DFT results

Q: What does HSE12s give for the (0001) surface of CaZrO3 in R-3 (10.1 Å film)?
A: The calculated band gap is 4.75 eV.

Task: estimate the LDA result for the (010) surface of CdHg4ZnS6 in Cm (12.2 Å film) (remark: doubtful: it includes the strain energy of another functional's geometry).
Answer: surface energy 0.36 J m-2

Task: estimate the PBEsol result for neutral interstitial H in SnGe3 in I-42d (32-atom cell).
Answer: DOS within ~0.4 eV of E_F 0.147 states/eV per atom

Q: What does PET-MAD-S 1.6 (machine-learned potential) give for Cs2PoAt6 in Fm-3m (remark: without LO-TO splitting)?
A: The highest optical phonon frequency at Γ is 104 cm^-1.

Q: What does PBEsol give for Ni2Co3Ir in P3m1?
A: The magnetic moment per atom is 1.11 μB/atom.

Task: estimate the PBEsol result for Ga3AuCa4 in Pmm2.
Answer: DOS within ~0.4 eV of E_F 0.656 states/eV per atom

Q: What does HSE06 give for neutral Al on the Ni site in Al5Ni in I4/mcm (48-atom cell)?
A: The DOS within ~0.4 eV of E_F is 0.240 states/eV per atom.

Task: estimate the r2SCAN result for Bi substituting for Te in Cu3NiTe4 in P-43m (1 in 16).
Answer: unit cell dimension a 5.770 Å, doped-site bond distance d_avg, averaged over the 4 nearest neighbours 2.636 Å and relative change in volume per atom -0.134 %

Task: estimate the PBEsol result for Ni incorporated on the Fe sublattice (12-fold site) in GaFe5P in P4/mmm (1 in 20).
Answer: substitution energy -0.14 eV

Q: What does MS-B86bl give for a (0001) slab of AuCo2Sc4 in R-3m (7.1 Å film) (remark: doubtful: it includes the strain energy of another functional's geometry)?
A: The surface energy is 1.16 J m-2.

Q: What does PBEsol+DMFT give for Ni2Pt3Pd2 in Fmm2?
A: The largest long-lived d-shell local moment in the paramagnetic state is 0.529 Bohr magnetons, the maximum equal-time d-shell moment is 1.063 Bohr magnetons and the quasiparticle mass enhancement is 1.595.

Task: estimate the r2SCAN result for a thin (010)-oriented layer of Rh2Ti (about 12 Å thick, with Hf for the outermost Ti).
Answer: work function Φ 4.73 eV